r2SCAN run on CrPb26Se27 (#139) (remark: the magnetic order is undecided) finished: maximum local moment m_max = 3.65 μB, saturation magnetic polarisation J_s = 0.03 T, energy of the lowest non-ferromagnetic order relative to the ferromagnetic state = 0.0 meV per magnetic atom
r2SCAN run on BiCoHf2 (#129) (remark: the magnetic order is undecided) finished: maximum local moment m_max = 1.52 μB, saturation magnetic polarisation J_s = 0.13 T, abs(P(E_F)) = 29 %, energy of the lowest non-ferromagnetic order relative to the ferromagnetic state = 0.0 meV per magnetic atom